First-principles data

ZrRh4Zn3 intermetallic (R-3m) by r2SCAN -> reflectivity (450 nm) 51 %, reflectivity (550 nm) 50 %, reflectivity (633 nm) 53 %, reflectivity (650 nm) 53 %
ScRuPdSn intermetallic (F-43m) by r2SCAN -> reflectivity (450 nm) 44 %, reflectivity (550 nm) 44 %, reflectivity (633 nm) 44 %, reflectivity (650 nm) 45 %
lithium strontium platinum silicide LiSr2Pt4Si3 (P-4m2) by r2SCAN -> reflectivity (450 nm) 46 %, reflectivity (550 nm) 49 %, reflectivity (633 nm) 56 %, reflectivity (650 nm) 57 %
LaBiSb (Cmce) by r2SCAN+rVV10 -> reflectivity (450 nm) 44 %, reflectivity (550 nm) 42 %, reflectivity (633 nm) 46 %, reflectivity (650 nm) 48 %
FeNiAl2 intermetallic (Fm-3m) by r2SCAN -> reflectivity (450 nm) 43 %, reflectivity (550 nm) 51 %, reflectivity (633 nm) 62 %, reflectivity (650 nm) 62 %
MgAg3ZnAl intermetallic (Cmcm) by r2SCAN -> reflectivity (450 nm) 67 %, reflectivity (550 nm) 70 %, reflectivity (633 nm) 72 %, reflectivity (650 nm) 73 %
La2TiPd9 intermetallic (P4/mmm) by r2SCAN -> reflectivity (450 nm) 54 %, reflectivity (550 nm) 51 %, reflectivity (633 nm) 51 %, reflectivity (650 nm) 51 %
Sr2MgZn2 intermetallic (C2/c) by r2SCAN -> reflectivity (450 nm) 62 %, reflectivity (550 nm) 76 %, reflectivity (633 nm) 77 %, reflectivity (650 nm) 77 %
CaIr2SiAs (P4/nmm) by r2SCAN -> reflectivity (450 nm) 44 %, reflectivity (550 nm) 53 %, reflectivity (633 nm) 54 %, reflectivity (650 nm) 53 %
Y2RuAl3 (P63/mmc) by r2SCAN -> reflectivity (450 nm) 49 %, reflectivity (550 nm) 55 %, reflectivity (633 nm) 54 %, reflectivity (650 nm) 54 %
calcium magnesium phosphide Ca6Mg2P (Fm-3m) by r2SCAN -> reflectivity (450 nm) 43 %, reflectivity (550 nm) 38 %, reflectivity (633 nm) 58 %, reflectivity (650 nm) 59 %
Ti3IrSe6 (R-3) by r2SCAN -> reflectivity (450 nm) 37 %, reflectivity (550 nm) 36 %, reflectivity (633 nm) 38 %, reflectivity (650 nm) 40 %
YBi3 intermetallic (Pmm2) by r2SCAN+rVV10 -> reflectivity (450 nm) 61 %, reflectivity (550 nm) 59 %, reflectivity (633 nm) 61 %, reflectivity (650 nm) 61 %
LaYNi2P2 (P-3m1) by r2SCAN -> reflectivity (450 nm) 37 %, reflectivity (550 nm) 38 %, reflectivity (633 nm) 40 %, reflectivity (650 nm) 40 %
TaSn intermetallic (P2_13) by r2SCAN -> reflectivity (450 nm) 44 %, reflectivity (550 nm) 46 %, reflectivity (633 nm) 49 %, reflectivity (650 nm) 49 %
magnesium rhodium aluminum silicide Mg2Rh4AlSi (P4/mmm) by r2SCAN -> reflectivity (450 nm) 51 %, reflectivity (550 nm) 51 %, reflectivity (633 nm) 53 %, reflectivity (650 nm) 54 %